* tetragonal SnGeSe<sub>4</sub> [P-42c, tetragonal]: r²SCAN elastic constant C33 35.96 GPa, elastic constant C44 20.59 GPa, Poisson's ratio (Hill average) 0.302, longitudinal speed of sound in a polycrystal 2.817 km/s, transverse speed of sound in a polycrystal 1.500 km/s, elastic Debye temperature 161.5 K
* hexagonal FrLaO<sub>2</sub> [P6<sub>3</sub>/mmc, hexagonal]: HSE06 elastic constant C33 106.3 GPa, elastic constant C44 14.05 GPa, Poisson's ratio (Hill average) 0.313, longitudinal speed of sound in a polycrystal 3.810 km/s, transverse speed of sound in a polycrystal 1.988 km/s, elastic Debye temperature 237.3 K
* InGaNBi [P3m1]: HSE12s elastic constant C33 53.33 GPa, elastic constant C44 2.81 GPa, Poisson's ratio (Hill average) 0.327
* rhombohedral NaLi<sub>2</sub>P [R3m, rhombohedral]: GGA-PBEsol elastic constant C33 39.81 GPa, elastic constant C44 8.20 GPa, Poisson's ratio (Hill average) 0.204, longitudinal speed of sound in a polycrystal 5.886 km/s, transverse speed of sound in a polycrystal 3.590 km/s, elastic Debye temperature 441.0 K
* trigonal ZrSn<sub>2</sub>SSe<sub>5</sub> [P3m1, trigonal]: rVV10 elastic constant C33 36.43 GPa, elastic constant C44 9.25 GPa, Poisson's ratio (Hill average) 0.271
* Sc2NbGaC [P4/mmm]: GGA-PBEsol elastic constant C33 356.7 GPa, elastic constant C44 79.22 GPa, Poisson's ratio (Hill average) 0.222, longitudinal speed of sound in a polycrystal 6.936 km/s, transverse speed of sound in a polycrystal 4.148 km/s, elastic Debye temperature 537.5 K
* trigonal CaYCo<sub>2</sub>Ge<sub>2</sub> [P-3m1, trigonal]: HSE06 elastic constant C33 86.05 GPa, elastic constant C44 45.00 GPa, Poisson's ratio (Hill average) 0.301, longitudinal speed of sound in a polycrystal 4.880 km/s, transverse speed of sound in a polycrystal 2.605 km/s, elastic Debye temperature 326.9 K
* LaCu2BiO2Se2 [P4mm]: AM05 elastic constant C33 97.12 GPa, elastic constant C44 25.75 GPa, Poisson's ratio (Hill average) 0.322, longitudinal speed of sound in a polycrystal 3.975 km/s, transverse speed of sound in a polycrystal 2.037 km/s, elastic Debye temperature 263.1 K
* Hf3Mn2Pd [P4/mmm]: GGA-PBEsol elastic constant C33 288.5 GPa, elastic constant C44 46.81 GPa, Poisson's ratio (Hill average) 0.333, longitudinal speed of sound in a polycrystal 4.496 km/s, transverse speed of sound in a polycrystal 2.250 km/s, elastic Debye temperature 298.5 K
* tetragonal ZrS [P4/nmm, tetragonal]: GGA-PBEsol elastic constant C33 218.2 GPa, elastic constant C44 36.82 GPa, Poisson's ratio (Hill average) 0.314, longitudinal speed of sound in a polycrystal 6.067 km/s, transverse speed of sound in a polycrystal 3.158 km/s, elastic Debye temperature 406.7 K
* tetragonal WPtCu [P4/nmm, tetragonal]: GGA-PBEsol elastic constant C33 310.6 GPa, elastic constant C44 113.2 GPa, Poisson's ratio (Hill average) 0.322, longitudinal speed of sound in a polycrystal 4.683 km/s, transverse speed of sound in a polycrystal 2.401 km/s, elastic Debye temperature 332.3 K
* rhombohedral H<sub>6</sub>O<sub>2</sub>ICl [R3m, rhombohedral]: LDA (remark: doubtful: it relaxed to a cell whose proportions differ from the given one's by over 8%) elastic constant C33 13.02 GPa, elastic constant C44 10.02 GPa, highest zone-centre vibration of the computed cell 2847 cm⁻¹, energy of mixing from H3OI and H3OCl in the R3m structure 7.722 meV/atom, Poisson's ratio (Hill average) 0.286
* tetragonal Mg<sub>2</sub>TaCu [I4/mmm, tetragonal]: GGA-PBEsol elastic constant C33 125.3 GPa, elastic constant C44 77.19 GPa, Poisson's ratio (Hill average) 0.260, longitudinal speed of sound in a polycrystal 4.754 km/s, transverse speed of sound in a polycrystal 2.707 km/s, elastic Debye temperature 348.9 K
* hexagonal CdAgBi [P6<sub>3</sub>mc, hexagonal]: r²SCAN elastic constant C33 72.73 GPa, elastic constant C44 10.42 GPa, Poisson's ratio (Hill average) 0.452
* tetragonal CSi<sub>2</sub> [I-4m2, tetragonal]: GGA-PBEsol elastic constant C33 289.0 GPa, elastic constant C44 89.07 GPa, Poisson's ratio (Hill average) 0.300, Vickers hardness (empirical estimate) 10.86 GPa, longitudinal speed of sound in a polycrystal 9.271 km/s, transverse speed of sound in a polycrystal 4.952 km/s
* SrCuSn [P63/mmc]: optB88-vdW elastic constant C33 38.48 GPa, elastic constant C44 22.54 GPa, Poisson's ratio (Hill average) 0.311, longitudinal speed of sound in a polycrystal 3.489 km/s, transverse speed of sound in a polycrystal 1.827 km/s, elastic Debye temperature 200.9 K
* hexagonal HfPdSi [P-6m2, hexagonal]: GGA-PBEsol elastic constant C33 210.7 GPa, elastic constant C44 89.36 GPa, highest zone-centre vibration of the computed cell 355.4 cm⁻¹, Drude plasma energy (mean over directions) 4.649 eV, Drude plasma energy (in the basal plane) 3.799 eV, Drude plasma energy (along c) 5.997 eV
* SrMgSF2 [P4mm]: GGA-PBEsol elastic constant C33 54.36 GPa, elastic constant C44 23.87 GPa, Poisson's ratio (Hill average) 0.313, longitudinal speed of sound in a polycrystal 5.274 km/s, transverse speed of sound in a polycrystal 2.753 km/s, elastic Debye temperature 355.1 K
* tetragonal AuCu<sub>2</sub>AsTe<sub>4</sub> [I-42m, tetragonal]: GGA-PBEsol elastic constant C33 72.83 GPa, elastic constant C44 24.99 GPa, Poisson's ratio (Hill average) 0.363, longitudinal speed of sound in a polycrystal 3.475 km/s, transverse speed of sound in a polycrystal 1.612 km/s, elastic Debye temperature 179.9 K
* tetragonal Sn<sub>2</sub>NbTe<sub>2</sub> [I4/mmm, tetragonal]: rVV10 elastic constant C33 56.01 GPa, elastic constant C44 11.70 GPa, Poisson's ratio (Hill average) 0.275
* rhombohedral Pb<sub>2</sub>Cd<sub>2</sub>S<sub>3</sub>Se [R-3m, rhombohedral]: LDA elastic constant C33 106.7 GPa, elastic constant C44 41.48 GPa, Poisson's ratio (Hill average) 0.307, longitudinal speed of sound in a polycrystal 3.949 km/s, transverse speed of sound in a polycrystal 2.084 km/s, elastic Debye temperature 245.8 K
* rhombohedral HgAlAsSe [R3m, rhombohedral]: GGA-PBEsol elastic constant C33 118.2 GPa, elastic constant C44 22.96 GPa, Poisson's ratio (Hill average) 0.317, longitudinal speed of sound in a polycrystal 3.895 km/s, transverse speed of sound in a polycrystal 2.015 km/s, elastic Debye temperature 228.4 K
* hexagonal Au<sub>5</sub>Cd [P-62m, hexagonal]: GGA-PBEsol elastic constant C33 217.6 GPa, elastic constant C44 25.38 GPa, Drude plasma energy (mean over directions) 8.181 eV, Drude plasma energy (in the basal plane) 7.964 eV, Drude plasma energy (along c) 8.599 eV, resistivity times mean free path, ρλ (mean over directions) 9.259 10⁻¹⁶ Ω m²
* Ru3InSiGe [I4/mmm]: GGA-PBEsol elastic constant C33 311.8 GPa, elastic constant C44 58.44 GPa, Poisson's ratio (Hill average) 0.339, longitudinal speed of sound in a polycrystal 5.624 km/s, transverse speed of sound in a polycrystal 2.774 km/s, elastic Debye temperature 384.7 K
* tetragonal Cu<sub>8</sub>Ga [I4/mmm, tetragonal]: GGA-PBEsol elastic constant C33 195.6 GPa, elastic constant C44 88.13 GPa, Poisson's ratio (Hill average) 0.349, longitudinal speed of sound in a polycrystal 5.039 km/s, transverse speed of sound in a polycrystal 2.425 km/s, elastic Debye temperature 358.3 K
* tetragonal LaZnSi [I4<sub>1</sub>md, tetragonal]: GGA-PBEsol elastic constant C33 177.3 GPa, elastic constant C44 62.01 GPa, Poisson's ratio (Hill average) 0.212, longitudinal speed of sound in a polycrystal 5.206 km/s, transverse speed of sound in a polycrystal 3.148 km/s, elastic Debye temperature 371.6 K
* trigonal TaMoSe<sub>3</sub>Te [P3m1, trigonal]: rVV10 elastic constant C33 53.73 GPa, elastic constant C44 10.19 GPa, Poisson's ratio (Hill average) 0.271
* tetragonal Ru<sub>5</sub>PdSi<sub>4</sub> [P4/mmm, tetragonal]: GGA-PBEsol elastic constant C33 433.8 GPa, elastic constant C44 96.92 GPa, Poisson's ratio (Hill average) 0.312, longitudinal speed of sound in a polycrystal 6.636 km/s, transverse speed of sound in a polycrystal 3.467 km/s, elastic Debye temperature 495.1 K
* tetragonal ZrPd<sub>6</sub>Sb [P4/mmm, tetragonal]: GGA-PBEsol elastic constant C33 260.6 GPa, elastic constant C44 87.99 GPa, Poisson's ratio (Hill average) 0.338, longitudinal speed of sound in a polycrystal 4.936 km/s, transverse speed of sound in a polycrystal 2.443 km/s, elastic Debye temperature 325.6 K
* rhombohedral Rb<sub>3</sub>MoO<sub>3</sub>F<sub>3</sub> [R3, rhombohedral]: GGA-PBEsol elastic constant C33 35.47 GPa, elastic constant C44 15.91 GPa, Poisson's ratio (Hill average) 0.325, longitudinal speed of sound in a polycrystal 3.476 km/s, transverse speed of sound in a polycrystal 1.768 km/s, elastic Debye temperature 221.9 K
* Ti2IrNiCu2Al2 [P-4m2]: GGA-PBEsol elastic constant C33 215.2 GPa, elastic constant C44 100.6 GPa, Poisson's ratio (Hill average) 0.352, longitudinal speed of sound in a polycrystal 5.576 km/s, transverse speed of sound in a polycrystal 2.661 km/s, elastic Debye temperature 376.3 K
* tetragonal Mo<sub>3</sub>Ru<sub>2</sub>Cu<sub>3</sub> [P-4m2, tetragonal]: GGA-PBEsol elastic constant C33 328.9 GPa, elastic constant C44 101.6 GPa, Poisson's ratio (Hill average) 0.379